Simulation summary

a mean-field microkinetic model on rev-vdW-DF2 (worse than guessing on published processes) predicts that two-step (AB) thermal ALD of Ru on single-crystal Ru(0001), A = RuOF₄, B = Al(CH₃)₃ (doses: 10 Pa for 2 s then 100 Pa for 10 s, with 5 s purges) (remark: this model missed its lab check; no growth of Ru, with solid AlF3 favoured; that may be false, as this functional puts deposition too far uphill; not yet steady) has a net Ru gain per ALD cycle at a substrate temperature of 400 °C of 0.00 atoms/nm².